Simulation summary

Ir(111), with a quarter layer of O in fcc hollows (2×2), surface Ir atom (bonded to 9 Ir, and to B of the adsorbate; 1.2 Å below the adsorbate-free surface's top heavy atom) beside reacted BH3 (split into B (on Ir and O), 2 × H (on Ir) and OH (with O from the slab, with no bond to the surface)), coverage 0.98 per nm² | r²SCAN+rVV10 (remark: other products may be lower) | minimum Ir–Ir bond length: 2.63 angstrom | longest Ir–Ir bond length: 2.77 angstrom | Ir–B(ads) bond length: 2.17 angstrom